Relaxed structures from a DFT study of these cases:
- the Mn-H pair (Mn on Mo's site and interstitial H) in Mo (Im-3m); 108-site supercell
- Mn on Mo's site in Mo (Im-3m); 108-site supercell
- interstitial H in Mo (Im-3m); 108-site supercell

They can include metastable forms, forms that only their symmetry keeps from distorting, and reference structures, such as a clean host or a free molecule. Many lattices were held, and may come from another functional. Learned potentials proposed many of the starting structures, and made any amorphous part.

A supercell with Mn in place of Mo and interstitial H (1 H, 1 Mn and 107 Mo atoms, net moment 3.5 μB), relaxed in r2SCAN:
109
Lattice="0 -9.4647 -9.4647 9.4647 -9.4647 0 -9.4647 -9.4647 0" pbc="T T T"
Mo -6.309 -18.929 -9.463
Mo 3.154 -18.929 -9.463
Mo -6.308 -15.773 -9.461
Mo -3.155 -15.773 -9.464
Mo 0 -15.773 -9.464
Mo 3.153 -15.773 -9.461
Mo 1.546 -23.657 -7.89
Mn -1.577 -23.535 -7.941
Mo -4.733 -20.503 -7.888
Mo -1.577 -20.525 -7.89
Mo 1.578 -20.503 -7.888
Mo 4.732 -20.509 -7.887
Mo -7.884 -17.357 -7.888
Mo -4.732 -17.35 -7.886
Mo -1.577 -17.357 -7.887
Mo 1.577 -17.35 -7.886
Mo 4.729 -17.357 -7.888
Mo 7.887 -17.395 -7.914
Mo -4.74 -14.197 -7.886
Mo -1.577 -14.2 -7.887
Mo 1.585 -14.197 -7.886
Mo 4.764 -14.192 -7.89
Mo -1.577 -11.049 -7.889
Mo 1.578 -11.044 -7.887
H 7.887 -15.662 -7.222
Mo 0.014 -22.07 -6.296
Mo -6.309 -18.928 -6.312
Mo -3.154 -18.926 -6.312
Mo 0 -18.926 -6.312
Mo 3.154 -18.928 -6.312
Mo -9.429 -15.782 -6.285
Mo -6.309 -15.773 -6.309
Mo -3.155 -15.774 -6.31
Mo 0 -15.774 -6.31
Mo 3.154 -15.773 -6.309
Mo 6.274 -15.782 -6.285
Mo -6.309 -12.62 -6.31
Mo -3.155 -12.621 -6.31
Mo 0 -12.621 -6.31
Mo 3.154 -12.62 -6.31
Mo 6.296 -12.605 -6.296
Mo -3.158 -9.47 -6.308
Mo 0.003 -9.47 -6.308
Mo -1.577 -20.501 -4.734
Mo 1.577 -20.505 -4.734
Mo -4.733 -17.352 -4.73
Mo -1.577 -17.35 -4.734
Mo 1.579 -17.352 -4.73
Mo 4.73 -17.35 -4.73
Mo -7.883 -14.192 -4.727
Mo -4.732 -14.196 -4.731
Mo -1.577 -14.198 -4.725
Mo 1.578 -14.196 -4.731
Mo 4.728 -14.192 -4.727
Mo 7.887 -14.182 -4.749
Mo -4.735 -11.04 -4.73
Mo -1.577 -11.045 -4.734
Mo 1.58 -11.04 -4.73
Mo 4.733 -11.04 -4.734
Mo -1.577 -7.899 -4.719
Mo 1.58 -7.885 -4.73
Mo -3.152 -18.928 -3.157
Mo -0.002 -18.928 -3.157
Mo -6.308 -15.771 -3.154
Mo -3.153 -15.773 -3.155
Mo -0.002 -15.773 -3.155
Mo 3.154 -15.771 -3.154
Mo -6.309 -12.621 -3.153
Mo -3.154 -12.62 -3.158
Mo 0 -12.62 -3.158
Mo 3.154 -12.621 -3.153
Mo 6.309 -12.618 -3.153
Mo -6.31 -9.465 -3.154
Mo -3.154 -9.465 -3.154
Mo -0.001 -9.465 -3.154
Mo 3.155 -9.465 -3.154
Mo -3.155 -6.308 -3.152
Mo 0 -6.308 -3.152
Mo 0.001 -3.154 -3.153
Mo -1.577 -17.356 -1.583
Mo 1.575 -17.348 -1.575
Mo -4.732 -14.195 -1.577
Mo 1.577 -14.195 -1.577
Mo 4.732 -14.197 -1.577
Mo -7.883 -11.04 -1.582
Mo -4.733 -11.04 -1.579
Mo -1.577 -11.039 -1.58
Mo 1.578 -11.04 -1.579
Mo 4.728 -11.04 -1.582
Mo 7.887 -11.045 -1.58
Mo -4.735 -7.887 -1.578
Mo -1.577 -7.885 -1.578
Mo 1.58 -7.887 -1.578
Mo 4.735 -7.883 -1.575
Mo -1.577 -4.733 -1.585
Mo 1.578 -4.732 -1.577
Mo -1.577 -14.197 -1.547
Mo 0.016 -15.79 -0.017
Mo -3.174 -12.599 -0.02
Mo 0.019 -12.599 -0.02
Mo 3.157 -12.62 0
Mo -3.155 -9.46 -0.001
Mo 0 -9.46 -0.001
Mo 6.306 -9.478 -0.007
Mo 6.294 -6.326 -0.017
Mo -3.155 -3.158 0
Mo 0 -3.158 0
Mo 3.153 -3.155 0
Mo 0.004 -0.013 -0.007

A supercell with Mn in place of Mo and interstitial H (1 H, 1 Mn and 107 Mo atoms, net moment 3.5 μB), relaxed in r2SCAN:
109
Lattice="0 -9.4647 -9.4647 9.4647 -9.4647 0 -9.4647 -9.4647 0" pbc="T T T"
Mo -6.309 -18.93 -9.463
Mo -3.154 -18.93 -9.463
Mo -0.001 -18.93 -9.463
Mo 3.154 -18.93 -9.463
Mo -3.154 -15.776 -9.463
Mo -0.001 -15.776 -9.463
Mo 1.556 -23.652 -7.893
Mn -1.577 -23.644 -7.895
Mo -4.733 -20.504 -7.887
Mo -1.577 -20.54 -7.886
Mo 1.579 -20.504 -7.887
Mo 4.732 -20.507 -7.888
Mo -7.881 -17.354 -7.892
Mo -4.73 -17.351 -7.887
Mo -1.577 -17.361 -7.885
Mo 1.576 -17.351 -7.887
Mo 4.726 -17.354 -7.892
Mo 7.887 -17.355 -7.949
Mo -4.737 -14.196 -7.887
Mo -1.577 -14.2 -7.886
Mo 1.582 -14.196 -7.887
Mo 4.754 -14.188 -7.893
Mo -1.577 -11.042 -7.888
Mo 1.577 -11.042 -7.888
Mo 0.013 -22.069 -6.298
Mo -6.306 -18.927 -6.312
Mo -3.154 -18.927 -6.31
Mo -0.001 -18.927 -6.31
Mo 3.151 -18.927 -6.312
H 7.887 -16.5 -6.322
Mo -9.38 -15.75 -6.303
Mo -6.296 -15.772 -6.31
Mo -3.152 -15.774 -6.31
Mo -0.003 -15.774 -6.31
Mo 3.141 -15.772 -6.31
Mo 6.225 -15.75 -6.303
Mo -6.306 -12.617 -6.31
Mo -3.153 -12.62 -6.31
Mo -0.001 -12.62 -6.31
Mo 3.151 -12.617 -6.31
Mo 6.297 -12.604 -6.298
Mo -3.166 -9.474 -6.31
Mo 0.011 -9.474 -6.31
Mo 7.887 -14.184 -4.751
Mo -1.577 -20.507 -4.733
Mo 1.576 -20.506 -4.734
Mo -4.732 -17.353 -4.731
Mo -1.577 -17.353 -4.734
Mo 1.577 -17.353 -4.731
Mo 4.729 -17.349 -4.731
Mo -7.876 -14.188 -4.726
Mo -4.73 -14.196 -4.732
Mo -1.577 -14.199 -4.724
Mo 1.575 -14.196 -4.732
Mo 4.721 -14.188 -4.726
Mo -4.735 -11.04 -4.729
Mo -1.577 -11.047 -4.732
Mo 1.58 -11.04 -4.729
Mo 4.734 -11.042 -4.734
Mo -1.577 -7.917 -4.678
Mo 1.581 -7.885 -4.731
Mo -3.152 -18.93 -3.157
Mo -0.003 -18.93 -3.157
Mo -6.307 -15.771 -3.154
Mo -3.154 -15.774 -3.157
Mo -0.001 -15.774 -3.157
Mo 3.152 -15.771 -3.154
Mo -6.309 -12.62 -3.153
Mo -3.154 -12.622 -3.156
Mo -0.001 -12.622 -3.156
Mo 3.154 -12.62 -3.153
Mo 6.309 -12.621 -3.153
Mo -6.311 -9.464 -3.154
Mo 3.156 -9.464 -3.154
Mo -3.158 -6.308 -3.151
Mo 0.003 -6.308 -3.151
Mo 0 -3.156 -3.153
Mo -3.156 -9.472 -3.147
Mo 0.001 -9.472 -3.147
Mo -1.577 -17.355 -1.587
Mo 1.575 -17.35 -1.578
Mo -4.733 -14.197 -1.579
Mo 1.578 -14.197 -1.579
Mo 4.732 -14.197 -1.576
Mo -7.883 -11.042 -1.58
Mo -4.732 -11.045 -1.575
Mo -1.577 -11.044 -1.576
Mo 1.577 -11.045 -1.575
Mo 4.728 -11.042 -1.58
Mo 7.887 -11.045 -1.58
Mo -4.734 -7.89 -1.578
Mo -1.577 -7.89 -1.57
Mo 1.579 -7.89 -1.578
Mo 4.734 -7.886 -1.578
Mo -1.577 -4.736 -1.581
Mo 1.578 -4.732 -1.576
Mo -1.577 -14.199 -1.545
Mo 0.015 -15.786 -0.015
Mo -3.168 -12.608 -0.012
Mo 0.013 -12.608 -0.012
Mo 3.158 -12.618 -0.001
Mo -9.462 -9.473 -0.008
Mo 6.307 -9.473 -0.008
Mo -6.307 -6.309 0
Mo 3.152 -6.309 0
Mo 6.295 -6.322 -0.015
Mo -3.154 -3.157 0
Mo -0.001 -3.157 0
Mo 3.152 -3.153 -0.001

A supercell with Mn in place of Mo and interstitial H (1 H, 1 Mn and 107 Mo atoms, net moment 3.4 μB), relaxed in r2SCAN:
109
Lattice="0 -9.4647 -9.4647 9.4647 -9.4647 0 -9.4647 -9.4647 0" pbc="T T T"
Mo -6.308 -18.929 -9.462
Mo -3.154 -18.929 -9.462
Mo 0 -18.929 -9.462
Mo 3.155 -18.93 -9.462
Mo -3.154 -15.775 -9.463
Mo 0 -15.775 -9.462
Mo 7.924 -17.315 -7.955
Mn -1.564 -23.656 -7.903
Mo 1.545 -23.661 -7.889
Mo -4.734 -20.505 -7.887
Mo -1.578 -20.54 -7.887
Mo 1.576 -20.507 -7.887
Mo 4.724 -20.515 -7.891
Mo -7.879 -17.352 -7.887
Mo -4.731 -17.353 -7.887
Mo -1.578 -17.361 -7.883
Mo 1.576 -17.353 -7.886
Mo 4.72 -17.351 -7.899
Mo -4.742 -14.199 -7.887
Mo -1.579 -14.2 -7.886
Mo 1.583 -14.197 -7.887
Mo 4.758 -14.187 -7.893
Mo -1.577 -11.038 -7.89
Mo 1.577 -11.041 -7.888
Mo 0.008 -22.071 -6.299
Mo -6.31 -18.929 -6.312
Mo -3.155 -18.928 -6.309
Mo -0.003 -18.929 -6.31
Mo 3.148 -18.93 -6.312
H 7.12 -17.347 -6.311
Mo -9.441 -15.773 -6.3
Mo -6.309 -15.776 -6.31
Mo -3.156 -15.778 -6.309
Mo -0.003 -15.776 -6.31
Mo 3.147 -15.773 -6.31
Mo 6.263 -15.722 -6.302
Mo -6.312 -12.623 -6.311
Mo -3.158 -12.629 -6.309
Mo -0.004 -12.624 -6.309
Mo 3.151 -12.618 -6.311
Mo 6.298 -12.605 -6.301
Mo -3.187 -9.522 -6.31
Mo 0.01 -9.476 -6.311
Mo 7.889 -14.193 -4.763
Mo -1.578 -20.506 -4.732
Mo 1.574 -20.509 -4.734
Mo -4.732 -17.354 -4.731
Mo -1.577 -17.352 -4.734
Mo 1.58 -17.354 -4.732
Mo 4.725 -17.348 -4.725
Mo -7.887 -14.197 -4.73
Mo -4.735 -14.199 -4.732
Mo -1.579 -14.199 -4.724
Mo 1.576 -14.197 -4.733
Mo 4.724 -14.188 -4.728
Mo -4.742 -11.048 -4.727
Mo -1.577 -11.045 -4.729
Mo 1.58 -11.04 -4.73
Mo 4.733 -11.042 -4.735
Mo -1.54 -7.886 -4.664
Mo 1.584 -7.885 -4.733
Mo -3.152 -18.93 -3.156
Mo -0.002 -18.93 -3.157
Mo -6.308 -15.772 -3.153
Mo -3.154 -15.775 -3.157
Mo 0.001 -15.774 -3.158
Mo 3.155 -15.771 -3.155
Mo -6.312 -12.624 -3.153
Mo -3.155 -12.622 -3.156
Mo 0 -12.621 -3.156
Mo 3.154 -12.621 -3.154
Mo 6.31 -12.619 -3.155
Mo -6.311 -9.467 -3.154
Mo -3.154 -9.468 -3.151
Mo 3.156 -9.465 -3.154
Mo -3.156 -6.306 -3.151
Mo -0.001 -3.155 -3.153
Mo 0.006 -9.469 -3.145
Mo 0.008 -6.305 -3.144
Mo -1.575 -17.352 -1.59
Mo 1.58 -17.351 -1.579
Mo -4.733 -14.196 -1.579
Mo 1.581 -14.195 -1.58
Mo 4.732 -14.196 -1.577
Mo -7.884 -11.041 -1.58
Mo -4.731 -11.044 -1.575
Mo -1.577 -11.042 -1.577
Mo 1.578 -11.045 -1.575
Mo 4.731 -11.04 -1.58
Mo 7.888 -11.042 -1.579
Mo -4.732 -7.89 -1.576
Mo -1.575 -7.888 -1.566
Mo 1.581 -7.889 -1.576
Mo 4.737 -7.885 -1.58
Mo -1.578 -4.733 -1.583
Mo 1.579 -4.73 -1.576
Mo -1.576 -14.196 -1.547
Mo 0.019 -15.78 -0.022
Mo -3.166 -12.607 -0.011
Mo 0.012 -12.607 -0.012
Mo 3.155 -12.621 -0.001
Mo -9.458 -9.468 -0.008
Mo 6.31 -9.467 -0.003
Mo -6.307 -6.31 0
Mo 3.154 -6.308 0.001
Mo 6.299 -6.315 -0.015
Mo -3.155 -3.156 0
Mo -0.002 -3.156 0.001
Mo 3.151 -3.154 -0.001
